half-Heusler ZrCoSb (F-43m), (110) surface, 10.8 Å film | PBEsol (remark: doubtful: it includes the strain energy of another functional's geometry) | surface formation energy: 1.97 J/m2
Co (cobalt metal) (Fm3̄m), (110) surface plane, film thickness 6.1 Å | MEAM (force field) | surface formation energy: 2.25 J/m2; vs measured: Co (Fm-3m): mean surface energy 2.282 J/m² (high temperature, near melting point)
(010) AuAl surface (P2₁/m), film thickness 5.2 Å | PET-OMAD-S (machine-learned potential) | surface formation energy: 1.21 J/m2
(111) antifluorite dilithium selenide surface (Fm3̄m), film thickness 6.9 Å | PET-OMat-S (machine-learned potential) | surface formation energy: 0.28 J/m2
CaMg (R-3m), (11-20) surface, 14.8 Å film | MEAM (force field) | surface formation energy: 0.49 J/m2
(112̄0) InGaNAs surface (P3m1), film thickness 7.6 Å | MACE-MPA-0 (machine-learned potential) | surface formation energy: 0.44 J/m2
(100) MgZn₄O₅ surface (I4̄), film thickness 10.8 Å | PBE (remark: doubtful: it includes the strain energy of another functional's geometry) | surface formation energy: 1.78 J/m2
(010) TiW₇ surface (Cmmm), film thickness 6.7 Å | EAM (force field) | surface formation energy: 2.40 J/m2